{"compound": "β-Ag2Te", "space_group": "P21/c", "method": "r²SCAN", "elastic constant (C11) [GPa]": 96.4, "elastic constant (C12) [GPa]": 43.2, "elastic constant (C13) [GPa]": 54.4, "elastic constant (C22) [GPa]": 73.5, "elastic constant (C23) [GPa]": 40.7, "elastic constant (C33) [GPa]": 87.4}
{"compound": "MnInBr3", "space_group": "Pnma", "method": "r2SCAN+U+rVV10", "elastic constant (C11) [GPa]": 27.4, "elastic constant (C12) [GPa]": 17.6, "elastic constant (C13) [GPa]": 16.5, "elastic constant (C22) [GPa]": 44.0, "elastic constant (C23) [GPa]": 14.5, "elastic constant (C33) [GPa]": 34.6}